Calculated properties

CuSnSeS2 (C2/m) by r2SCAN+rVV10 -> density of states within about 0.2 eV of the Fermi level 0.445 states/eV per atom
Ni3In2Se2 (R-3m), -1.5% biaxial strain parallel to (11-20) by DFT-r2SCAN -> density of states within about 0.2 eV of the Fermi level 0.492 states/eV per atom, energy relative to the unstrained cell 3.341 meV/atom, mean in-plane stress, positive in tension -2.138 GPa
ZrNiCuAl (F-43m) by DFT (LDA) -> density of states within about 0.2 eV of the Fermi level 0.427 states/eV per atom, mean Fermi velocity 3.883 10⁵ m/s
Mg2Pd2Al (Immm) by AM05 -> density of states within about 0.2 eV of the Fermi level 0.377 states/eV per atom
SrPd2GaP (I4mm) by r2SCAN+SOC -> density of states within about 0.2 eV of the Fermi level 0.530 states/eV per atom
Pt2NiCuAl2 (R3m), +4.5% shear, axes [1-100] and [11-20] by DFT-r2SCAN -> density of states within about 0.2 eV of the Fermi level 0.470 states/eV per atom, energy relative to the unstrained cell 0.617 meV/atom, shear stress 0.248 GPa
VPd2Cu (P4/mmm) by DFT-HSE06 -> density of states within about 0.2 eV of the Fermi level 0.671 states/eV per atom, mean Fermi velocity 4.311 10⁵ m/s, shear modulus (Hill average) 68.26 GPa, Young's modulus (Hill average) 181.5 GPa, elastic constant C11 296.0 GPa, elastic constant C12 108.8 GPa
HfAuSn (F-43m) by optB88-vdW -> density of states within about 0.2 eV of the Fermi level 0.759 states/eV per atom, mean Fermi velocity 4.117 10⁵ m/s
Cu2HgSnSe2Te2 (Fmm2) by v2-sregTM -> density of states within about 0.2 eV of the Fermi level 0.089 states/eV per atom
Sn3Si7 (I-4m2), uniaxial strain ∥ [110]: +1.5% by vdW-DF-cx (remark: doubtful: the average over energy may be far from the value at the Fermi level itself, and can even change the other way) -> density of states within about 0.2 eV of the Fermi level 0.134 states/eV per atom
CoCuAl (I4mm), -3.6% [110] uniaxial strain, lateral dimensions fixed by DFT (LDA) -> density of states within about 0.2 eV of the Fermi level 0.497 states/eV per atom, mean Fermi velocity 3.814 10⁵ m/s
Cr4N (Cmmm), pressure: 5 GPa by DFT-PBEsol -> density of states within about 0.2 eV of the Fermi level 1.033 states/eV per atom